Computed values

When the reaction Mo(CO)6 → Mo(CO)5* + CO at a full inhibitor layer of butanoic acid (bound by nPrCOOH + NH2* → C4H7O2* + NH3; 4.3 per nm²), less one molecule per cell, on non-crystalline Si<sub>3</sub>N<sub>4</sub> with 4.3 surface NH<sub>2</sub> and 4.3 surface NH per square nanometer (surface cell area 1.16 nm², p = 10 Pa) is calculated with transition-state theory on ωB97M-V//r²SCAN+rVV10 (remark: not checked against measurements; an unconfirmed saddle; its edge-sharing tetrahedra may be unusually reactive; one patch of a glass that a learned potential made; the slab has a lower form; with estimated vibrations), the log10 of the rate constant of the reaction from the adsorbed state in s⁻¹ (250 °C) is -3.6.

When the reaction toluidine → C7H8N* + H* (by N-H scission, opening one of the surface's Si-O bonds; toluidine = p-toluidine) on methylated a-SiO<sub>2</sub> (SiOCH model) with 2.8 Si-CH<sub>3</sub> and 1.4 OH per nm² (surface cell area 1.45 nm², p = 10 Pa) is calculated with transition-state theory on HSE06-D3(BJ)//r²SCAN+rVV10 (remark: r2SCAN+rVV10 missed its lab check on sticking probabilities; one patch of a glass that a learned potential made; the slab may have a lower form; with estimated vibrations), the log10 of the rate constant of the reaction from the adsorbed state in s⁻¹ (250 °C) is -5.4.

We ran transition-state theory on optB88-vdW//r²SCAN+rVV10 on the reaction Hthd → thd* + H* (by O-H scission; Hthd = 2,2,6,6-tetramethyl-3,5-heptanedione (enol)) on a-Al<sub>2</sub>O<sub>3</sub> with a surface OH coverage of 7.2 per nm² (surface cell area 2.22 nm², p = 10 Pa) (remark: r2SCAN+rVV10 missed its lab check on sticking probabilities; one patch of a glass that a learned potential made; the slab has a lower form; with estimated vibrations) and found that its log10 of the rate constant of the reaction from the adsorbed state in s⁻¹ (250 °C) is 3.7.

We ran transition-state theory on rev-vdW-DF2//r²SCAN+rVV10 on the reaction Mo(CO)6 → Mo(CO)6* (between the inhibitors) at a full inhibitor layer of (dimethylamino)trimethylsilane (bound by SiMe3(NMe2) → SiC5H14N* + ½ H2; 2.0 per nm²) on bare W(110) (1.48 nm² cell, gas at 10 Pa) (remark: not checked against measurements; from a constrained structure, not a true saddle; the inhibitors move aside, over an unknown barrier; the top may be a constrained point on the way into the layer; with estimated vibrations) and found that its log10 of the rate constant of the reaction from the adsorbed state in s⁻¹ (250 °C) is 9.2.

When the reaction HfI4 → HfI4* (between the inhibitors) at a full inhibitor layer of butanal (bound by butanal → C4H7O* + ½ H2; 3.8 per nm²) on pristine Ru(0001) (surface cell area 1.57 nm², p = 10 Pa) is calculated with transition-state theory on rev-vdW-DF2//r²SCAN+rVV10 (remark: not checked against measurements; from a constrained structure, not a true saddle; the inhibitors move aside, over an unknown barrier; the top may be a constrained point on the way into the layer; with estimated vibrations), the log10 of the rate constant of the reaction from the adsorbed state in s⁻¹ (250 °C) is 8.9.

We ran transition-state theory on rev-vdW-DF2//r²SCAN+rVV10 on the reaction O-[C6H11]* + Ru(EtCp)2 → O-Ru(EtCp)* + [C6H11]EtCp (Ru(EtCp)2 = bis(ethylcyclopentadienyl)ruthenium) at a full inhibitor layer of 3-hexyne (bound by hexyne + H* → C6H11*; 2.5 per nm²), less one molecule per cell, on a-HfO<sub>2</sub> with a surface OH coverage of 6.7 per nm² (surface cell area 1.19 nm², p = 10 Pa) (remark: not checked against measurements; crowded by its periodic images; one patch of a glass that a learned potential made; with estimated vibrations) and found that its log10 of the rate constant of the reaction from the adsorbed state in s⁻¹ (250 °C) is -18.7.